Task: estimate the HISS result for RbCdClBr2 (P21/m) (-1.5% biaxial strain in the (001) plane).
Answer: calculated E_g 4.8 eV

Task: estimate the HSE result for SnPb2O4 (P1) (+3% biaxial strain in the (001) plane).
Answer: calculated E_g 2.7 eV

Q: What does HSE give for TiTa4 (R-3m, No. 166)?
A: The calculated E_g is 0.0 eV.

Q: What does GGA-PBEsol give for NaLi2O3 (R32)?
A: The calculated E_g is 1.8 eV.

Q: What does HISS give for MgBeZnSe3 (P3m1, No. 156) (+2.4% shear deformation between [1-100] and [0001])?
A: The calculated E_g is 3.7 eV.

Task: estimate the BEEF-vdW result for ZnAt2 (P-3m1).
Answer: calculated E_g 1.3 eV

Task: estimate the HSE result for Rb3KNa4S4 (I4mm, No. 107).
Answer: calculated E_g 3.4 eV

Task: estimate the HSE result for TaPO5 (P4/nmm, No. 129) (external pressure of 5 GPa).
Answer: calculated E_g 5.4 eV

Task: estimate the HSE result for MgCdZn3Se5 (Imm2, No. 44).
Answer: calculated E_g 2.3 eV

Q: What does evGW0@r²SCAN give for Sr3SnO4 (Amm2, No. 38)?
A: The calculated E_g is 3.4 eV.

Q: What does DFT-LDA give for Mg4SeTe3 (I-42m, No. 121) (+1.6% equibiaxial strain in (001))?
A: The calculated E_g is 2.1 eV.

Task: estimate the HSE12+SOC result for BaSrY2Se6 (Cm, No. 8).
Answer: calculated E_g 3.1 eV

Q: What does HSE give for NbCuNi6 (Cmmm, No. 65)?
A: The calculated E_g is 0.0 eV.

Q: What does HSE give for Mg2SeTe (P4/mmm, No. 123) (+2.25% shear deformation between [100] and [001])?
A: The calculated E_g is 1.3 eV.

Q: What does WC give for NiAs-type TiAs (+4.5% shear deformation between [11-20] and [1-100])?
A: The calculated E_g is 0.0 eV.

Task: estimate the GGA-PBEsol result for Ca3NF3 (P21/m, No. 11).
Answer: calculated E_g 2.3 eV

Task: estimate the vdW-DF result for pseudocubic Si3P4 (P-43m, No. 215) (under biaxial strain of +1.5% in the (110) plane, other dimensions fixed).
Answer: calculated E_g 0.7 eV

Task: estimate the PBEsol+D3(BJ) result for Zn5S3TeSe (P1).
Answer: calculated E_g 1.5 eV

Q: What does HSE give for V3PdCu (I4mm)?
A: The calculated E_g is 0.0 eV.

Q: What does Hartree-Fock give for Cs3KAg2Sb2 (Pm, No. 6)?
A: The calculated E_g is 5.7 eV.

Q: What does r²SCAN give for RbBa2TaO5 (Immm, No. 71) (-0.8% equibiaxial strain in (010))?
A: The calculated E_g is 3.8 eV.

Task: estimate the evGW0@r²SCAN result for Ga4CO4 (I-4, No. 82).
Answer: calculated E_g 4.1 eV

Q: What does vdW-DF-cx give for MgPt2In (P4/mmm, No. 123) (constrained to the MgNi2In lattice)?
A: The calculated E_g is 0.0 eV.

Task: estimate the OFR2 result for Mg4Zn3O7 (I4/mmm, No. 139).
Answer: calculated E_g 1.9 eV